DFT results

Crystal; Symmetry; System; Theory; Remark; Result; observed
tetragonal Sr₂NbZrO₆; P4/mmm; -; DFT (PBE); -; "density of states within about 0.2 eV of the Fermi energy 0.230 states/eV per atom; G_Hill 83.63 GPa; modulus of elasticity (Hill average) 214.1 GPa; elastic modulus C11 329.7 GPa; elastic modulus C12 77.36 GPa; elastic modulus C13 81.51 GPa"; -
monoclinic NiCuSe₂S₂; P2/m; +1.5% [001] uniaxial strain; LDA (VWN); -; density of states within about 0.2 eV of the Fermi energy 0.541 states/eV per atom; -
PbSb2Te4; -; sheet; vdW-DF; -; VBM depth below vacuum 5.3 eV; -
monoclinic SnSi₂O₆; C2; (001) plane strained biaxially by +0.75%; PET-OMAD-S (machine-learned potential); -; "energy difference ΔE with respect to the unstrained lattice 0.257 meV/atom; mean in-plane stress σ∥ (positive = tensile) 0.389 GPa"; -
cubic Laves phase SrPd₂; -; -; RPBE; without LO-TO splitting; highest optical phonon frequency at Γ 185 cm-1; -
hexagonal AgAu₄Sn; P6̄m2; -; PET-OMat-S (machine-learned potential); -; lowest ω_opt(Γ) (< 0 if imaginary) -36.55 cm-1; -
orthorhombic MoB₄; Pnnm; at the lattice parameters of CrB₄; rev-vdW-DF2; -; density of states within about 0.4 eV of the Fermi energy 0.075 states/eV per atom; -
L12 LuAl3; Pm-3m; -; DFT (PBE); -; calculated band-gap energy 0.0 eV; band gap = 0 eV (a metal, no gap)